DFT results

Compound; Symmetry; Case; Functional; Remark; Result
Ga3AlN2P2; Cmm2; -; r²SCAN; -; volume 15.3 Å³/atom
Ca4AgAs; P2/m; -; rVV10; -; "density of states within about 0.2 eV of the Fermi level 0.592 states/eV per atom; shear modulus (Hill average) 8.56 GPa; Young's modulus (Hill average) 22.81 GPa; Poisson's ratio (Hill average) 0.332"
LiZn2ScO4; I-42m; -; rigid-ion Morse (force field); without LO-TO splitting; highest zone-center phonon 731 cm-1
Ba4SbBr5; Immm; -; EV93; -; hole mass (harmonic mean over directions) 0.800 m_e
Sb4AlNAs4; I-4; -; HSE; doubtful; calculated band gap 0.31 eV
Tl3In2Cl2Br3; Cm; -2.4% (001) biaxial strain; HSE; -; volume 35.7 Å³/atom
RhNi3; I4/mmm; -; r²SCAN; -; magnetic moment 0.83 μB/atom
Lu3GaAlN5; I4mm; -; r²SCAN; -; hole mass (harmonic mean over directions) 0.297 m_e
Mg2NbO3; C2/m; -; GGA-PBEsol; -; "transverse speed of sound in a polycrystal 4.939 km/s; elastic Debye temperature 764.9 K"
Ag10InSn; C2/m; -; DFT-LDA; -; density of states within about 0.4 eV of the Fermi level 0.280 states/eV per atom
MgNi2AsP; Fmm2; -; DFT-LDA; -; density of states within about 0.4 eV of the Fermi level 0.437 states/eV per atom
AlB2P2As; Imm2; -; N12; doubtful; electron effective mass 0.32 m_e
Pt3TeO2Se3; Cm; -; r²SCAN+rVV10; -; "hole mass (harmonic mean over directions) 0.602 m_e; highest zone-centre vibration of the computed cell 492.4 cm⁻¹"
CaPdAl6; P4/mmm; -2.4% (001) biaxial strain; vdW-DF-cx; -; "density of states within about 0.2 eV of the Fermi level 0.306 states/eV per atom; mean in-plane stress, positive in tension -2.425 GPa"
CoSi2; I4/mcm; -; WC; -; density of states within about 0.4 eV of the Fermi level 0.359 states/eV per atom
TiSi2-type RuAl2; -; -1.5% axial strain in the [010] direction; LAK; -; "energy relative to the unstrained cell 3.197 meV/atom; uniaxial stress, positive in tension -4.918 GPa"
Zn4HgSTe4; R3m; -; MS0; doubtful: the gap is so narrow that the bands may be crossed or inverted; calculated band gap 0.12 eV
B19 MoRh; -; -; DFT-LDA; -; "density of states within about 0.2 eV of the Fermi level 0.741 states/eV per atom; mean Fermi velocity 5.239 10⁵ m/s"
AlSc2Ga2N5; R-3m; -; r²SCAN; -; formation energy -1.18 eV/atom
Cd2Zn2SeTe3; P3m1; -; PET-OMat-S (machine-learned potential); -; formation energy -0.47 eV/atom
Co3Ag2Cu3; P3m1; -; DFT-LDA; -; "density of states within about 0.2 eV of the Fermi level 0.734 states/eV per atom; spin polarisation near the Fermi level -54.31 %; largest spin moment on one atom 1.587 μB"
SrAl2S2Se2; Cccm; -; HSE; -; calculated band gap 4.36 eV
Sr2RhAuN; P4/mmm; -; GGA-PBEsol; -; bulk modulus 77 GPa
ZrP2O6F2; P-3m1; +1% (0001) biaxial strain; HSE06+D3(BJ); -; "calculated smallest direct gap 5.971 eV; energy relative to the unstrained cell 1.634 meV/atom; mean in-plane stress, positive in tension 1.929 GPa"